We ran r²SCAN+rVV10 with HSE06 band edges on R-3m NiBr2(0001) on P42/mnm SnO2(100) and found that its valence offset (film less substrate) is 1.78 eV and its conduction offset (film less substrate) is 2.21 eV.